DFT results

* orthorhombic Ba$_{2}$SiO$_{4}$: WC calculated band gap 4.78 eV
* AlInScN$_{3}$ [P3m1], neutral Sc-on-In antisite (ScIn) (site 1 of 2), 36-atom cell, from the pure elements: r2SCAN (remark: doubtful: it includes the strain energy of another functional's geometry) defect formation energy -3.79 eV
* SnGa$_{3}$Ir$_{4}$Ca$_{2}$ [P$\bar{4}$m2], neutral Sn-on-Ir antisite (SnIr) (site 2 of 3), 30-atom cell, from the pure elements: LDA (remark: doubtful: it includes the strain energy of another functional's geometry) defect formation energy 0.77 eV
* ZnIr$_{5}$Nb$_{4}$ [P4/mmm], (110)-oriented surface, 8.1 Å film: r2SCAN work function φ 4.54 eV
* SrCsCO$_{3}$F [Amm2], substitutional La impurity at the Sr site (LaSr), 1 in 4: WC (remark: doubtful: it includes the strain energy of another functional's geometry) substitution energy 2.10 eV
* AuPtCa$_{2}$ [Amm2], (010)-oriented surface, 3.9 Å film: LDA work function φ 2.81 eV
* Cu$_{7}$Ni$_{2}$ [P$\bar{3}$1m], neutral vacant Cu site (VCu) (next to 10 Cu and 2 Ni), 27-atom cell: r2SCAN mean outward displacement of first-shell atoms from the defect site -0.023 angstrom, largest displacement of a host atom 0.039 angstrom
* alpha-Hf, (0001)-oriented surface, 12.5 Å film: r2SCAN work function φ 4.52 eV; vs experimental value: Hf (P63/mmc): work function = 3.53 eV (thermionic)
* tetradymite-type Sb$_{2}$SeTe$_{2}$ [R$\bar{3}$m], substitutional Mo impurity at the Sb site (MoSb), 1 in 14: r2SCAN calculated HOMO-LUMO energy gap ΔE$_{HL}$ 0.163 eV
* SrAu3Si2 [P-1], Sn substituting for Si (6-fold site), 1 in 8: HISS mean density of states in a window of roughly ±0.4 eV centred on E$_{F}$ 0.292 states/eV per atom
* KAlS2 [C2/c], (001) surface, 7.6 Å film: HSE06 avg. NN distance r$_{NN}$ 2.434 angstrom, slab thickness between the outermost nuclei 6.372 angstrom, smallest interatomic separation 2.089 angstrom
* Ba2ZrRhO6 [Fm-3m], Nb substituting for Zr, 1 in 4: r2SCAN substitution energy 0.69 eV
* Zn$_{3}$BeTe$_{3}$S [R3m]: PBEsol electron effective mass 0.24 m₀
* GaRhSe$_{3}$ [P2$_{1}$/m], 2D sheet, 1 layer: TASK calculated lowest direct bandgap 1.221 eV
* Ti6C5F [C2/m], neutral Ti vacancy (site 1 of 2), 36-atom cell, from the pure elements: BEEF-vdW (remark: doubtful: it includes the strain energy of another functional's geometry) defect formation energy 5.91 eV
* Cu$_{4}$Si$_{2}$Te$_{3}$Se$_{3}$ [P1]: LDA (remark: doubtful: it includes the strain energy of another functional's geometry) enthalpy of mixing ΔH$_{mix}$ from the Cc end members Cu$_{2}$SiSe$_{3}$ and Cu$_{2}$SiTe$_{3}$ 14.05 meV/atom
* AuTa$_{3}$ [P4/mmm], (110)-oriented surface, 9.5 Å film: EAM (force field) specific surface energy 1.61 J m-2
* Mo$_{2}$SiGe$_{3}$ [Cm]: HSE06 mean density of states in a window of roughly ±0.2 eV centred on E$_{F}$ 0.061 states/eV per atom
* monoclinic HfTiSnS6 [Cm]: r2SCAN+D3(BJ) onset energy of strong light absorption (abs. coeff. 10/μm) 1.662 eV, optical reflectance for 589 nm light 34.80 %, n(589 nm) 3.464, k (589 nm) 1.151, n(193 nm) 2.482, k (193 nm) 1.773
* Ti2PdCu2Zn2 [R-3m]: HSE06 (remark: doubtful: it includes the strain energy of another functional's geometry) heat of formation -0.23 eV per atom
* CsCl-type TcV: LDA mean density of states in a window of roughly ±0.2 eV centred on E$_{F}$ 0.428 states/eV per atom, mean magnitude of the group velocity on the Fermi surface 5.800 10⁵ m/s
* Al$_{4}$Au$_{8}$Ca [C2/m], substitutional Si impurity at the Al site (SiAl), 1 in 8: r2SCAN cell length a 10.67 angstrom, lattice constant b 9.097 angstrom, c-axis length 5.542 angstrom, doped-site bond distance d$_{avg}$, averaged over the 10 nearest neighbours 2.727 angstrom, relative change in volume per atom -0.329 %
* Hg$_{3}$CdS$_{4}$ [Amm2]: PBEsol volume per atom 26.7 Å³ per atom
* AuPt$_{2}$ [I4/mmm]: r2SCAN cell length a 2.812 angstrom, c-axis length 12.13 angstrom, density 20.32 g/cm^3, avg. NN distance r$_{NN}$ 2.785 angstrom, smallest interatomic separation 2.771 angstrom